DFT results

Formula  Space group  Functional  Result
orthorhombic TlAgS  Pnma  HSE  computed band gap 1.07 eV
triclinic BiZnO<sub>3</sub>  P-1  r²SCAN  nearest neighbours (Zn–O) 2.01 Å; nearest neighbours (Bi–O) 2.06 Å
triclinic C<sub>20</sub>H<sub>20</sub>N<sub>2</sub>O<sub>8</sub>Zn  P-1  r2SCAN+rVV10  bulk modulus 23 GPa
tetragonal ordered Mg<sub>0.8</sub>Zn<sub>0.2</sub>Pt  P4/mmm  r²SCAN  volume 15.2 Å³/atom